First-principles data

Calculations on a (111)-oriented radium fluoride surface (Fm3̄m) with r2SCAN+rVV10 yield an ionization potential of 7.38 eV.
With r2SCAN, we obtain for a (110)-oriented Al₂Ca₃Si₃O₁₂ surface (Ia3̄d) an ionization potential of 5.96 eV.